- berndtite (tin disulfide) in P-3m1, #164, +2.4% biaxial strain in the (0001) plane, other dimensions held: SevenNet-0+D3(BJ) (machine-learned potential) E(ε) − E(0) 10.94 meV per atom, average in-plane stress (σ$_{xx}$ + σ$_{yy}$)/2 (tensile > 0) 3.061 GPa
- ordered In$_{0.5}$Sc$_{0.5}$N in P-4m2, #115: DFT (PBEsol) cell length a 3.500 Å, length of lattice vector c 4.846 Å, density 5.253 g/cc, average nearest-neighbor distance ⟨d$_{NN}$⟩ 2.110 Å, minimum first-shell distance around In 2.166 Å, largest In–ligand distance in the first coordination shell 2.166 Å